Computed values

| compound | system | theory | remark | optical ionization energy (vertical) for electron detrapping from charge -2 [eV] | Eem for hole capture at q = -2 (vertical, if radiative) [eV] |
|---|---|---|---|---|---|
| gallium mononitride (GaN) | V_Ga-Ca_Ga, net magnetization 1 μB (q = -1), 2 μB (q = -2), metastable geometry for q = -2 | HSE06 | one charge is never the lowest (negative U); the pair isn't bound at some charges; such energies were too low in their lab check | 1.10 | 2.11 |